Simulation summary

ordered Bi₂Te₂.₅Se₀.₅ in C2/m, #12 by r2SCAN+rVV10 (remark: has imaginary modes) => most negative phonon frequency -49 cm^-1
Ba₄Nb₂O₉ (barium niobium oxide) in P3̄m1, #164 by r2SCAN (remark: has imaginary modes) => most negative phonon frequency -96 cm^-1, maximum phonon frequency 822 cm^-1
tungsten difluoride dioxide in Pmc2₁, #26 by r2SCAN+rVV10 (remark: has imaginary modes) => most negative phonon frequency -47 cm^-1, maximum phonon frequency 1079 cm^-1
ThIr₅ intermetallic in P6/mmm, #191 by r2SCAN (remark: has imaginary modes) => most negative phonon frequency -70 cm^-1, maximum phonon frequency 237 cm^-1
SrMgRu₂O₈ (strontium magnesium ruthenium oxide) in P3̄m1, #164 by r2SCAN (remark: has imaginary modes) => most negative phonon frequency -80 cm^-1, maximum phonon frequency 921 cm^-1
BaLaCuSe₃ (barium lanthanum copper selenide) in Cmcm, #63 by r2SCAN+rVV10 (remark: has imaginary modes) => most negative phonon frequency -19 cm^-1, maximum phonon frequency 222 cm^-1, highest zone-centre LO frequency 222 cm^-1
Bi₂O₅S in P1, #1 by r2SCAN (remark: has imaginary modes) => most negative phonon frequency -52 cm^-1, maximum phonon frequency 1062 cm^-1, highest zone-centre LO frequency 1062 cm^-1
K₅AuP₂ (potassium gold phosphide) in P6₃/mmc, #194 by r2SCAN+rVV10 (remark: has imaginary modes) => most negative phonon frequency -14 cm^-1, maximum phonon frequency 326 cm^-1
Rb3Sc(PO4)2 in P-3m1 by r2SCAN (remark: has imaginary modes) => most negative phonon frequency -46 cm^-1, maximum phonon frequency 1154 cm^-1, highest zone-centre LO frequency 1154 cm^-1
selenium disulfide in C2, #5 by r2SCAN+rVV10 (remark: has imaginary modes) => most negative phonon frequency -13 cm^-1, maximum phonon frequency 462 cm^-1, highest zone-centre LO frequency 461 cm^-1
Cs₃Ba₄C₃O₉F₅ in P6₃mc, #186 by r2SCAN (remark: has imaginary modes) => most negative phonon frequency -25 cm^-1, maximum phonon frequency 1471 cm^-1, highest zone-centre LO frequency 1471 cm^-1
SrMo(BO3)2 in R-3 by r2SCAN+U (remark: has imaginary modes) => most negative phonon frequency -203 cm^-1, maximum phonon frequency 1362 cm^-1, highest zone-centre LO frequency 1362 cm^-1